PBEsol run on Sr6Sb3O2, thin film exposing the (101) face, about 15 Å thick, orientation given in the ordered crystal's axes, with carbon in place of the outermost oxygen finished: mean distance to the nearest neighbour = 2.699 Å, height between the outermost atoms = 14.16 Å, distance from a replaced site to the nearest atom of the rest of the film = 2.469 Å
SevenNet-0 (machine-learned potential) run on ordered ScZrSe2.5S0.5 in No. 6 finished: volume = 24 Å³ per atom
PBEsol run on Nb2MoCu in No. 123 finished: density of states within about 0.4 eV of the Fermi level = 0.749 states/eV per atom
TASK run on CaBi2TiO6 in No. 146, Sn(Bi) (3-fold site), 1 in every 6 substituted (remark: doubtful) finished: theoretical widest gap near the Fermi level = 1.282 eV